Simulation summary

## HoCo₄B₄ [P4₂/nmc]
r²SCAN results
bulk elastic modulus: 239 GPa

## LaIrSiN [P4/nmm]
r²SCAN results
bulk elastic modulus: 175 GPa

## Sr₃Fe₃N₅ [P1̄]
r²SCAN results
bulk elastic modulus: 101 GPa

## HfCoGe₂ [P4/nmm]
r²SCAN results
bulk elastic modulus: 130 GPa

## MgCuAuGa [F4̄3m]
r²SCAN results
bulk elastic modulus: 106 GPa

## Sc₁₀Sn₃Sb₃ [P6̄2m]
r²SCAN results
bulk elastic modulus: 79 GPa

## Gd2RuO6 [C2/c]
r²SCAN results
bulk elastic modulus: 126 GPa

## ScFeSi [Pnma]
r²SCAN results
bulk elastic modulus: 111 GPa

## ThNi [Pnma]
r²SCAN results
bulk elastic modulus: 83 GPa

## Co2AlSi [P4/mmm]
r²SCAN results
bulk elastic modulus: 214 GPa

## NiMnCr2O6 [R3]
r2SCAN+U results
bulk elastic modulus: 224 GPa

## BaHf₄(PO₄)₆ [R3̄]
r²SCAN results
bulk elastic modulus: 63 GPa

## Nb2VFe3 [R-3m]
r²SCAN results
bulk elastic modulus: 189 GPa

## niobium disulfide [R3̄m]
r2SCAN+rVV10 results
bulk elastic modulus: 47 GPa
measured: NbS2 (phase not stated): bulk modulus 57 GPa

## Sc₇C₂Cl₁₀ [C2/m]
r²SCAN results
bulk elastic modulus: 36 GPa

## CuTaNbTe₄ [Pm]
r²SCAN results
bulk elastic modulus: 62 GPa

## TaRuP [Pnma]
r²SCAN results
bulk elastic modulus: 285 GPa

## Ta2NbW [Fm-3m]
r²SCAN results
bulk elastic modulus: 222 GPa

## Zr₂IrGa₃ [P6₃/mmc]
r²SCAN results
bulk elastic modulus: 154 GPa

## SrCaYRuO₆ [Pc]
r²SCAN results
bulk elastic modulus: 150 GPa

## Sc3CoAl3Ge2 [P-62m]
r²SCAN results
bulk elastic modulus: 110 GPa

## Hf2ZrNi4Ge2Si2 [Immm]
r²SCAN results
bulk elastic modulus: 178 GPa

## ZnScCrS4 [Imma]
r²SCAN results
bulk elastic modulus: 86 GPa

## TiPt₉In₂ [P4/mmm]
r²SCAN results
bulk elastic modulus: 229 GPa